DFT results

monoclinic hafnium dioxide (P2_1/c, no. 14), Nb_Hf-Ca_Hf pair; PBE0 (remark: the host may rearrange around Ca_Hf–Nb_Hf(+1); the host may rearrange around Ca_Hf(0)); Eb for Ca_Hf (q = 0) + Nb_Hf (q = +1) ⇌ (Ca_Hf-Nb_Hf) (q = +1) (positive = bound) 0.14 eV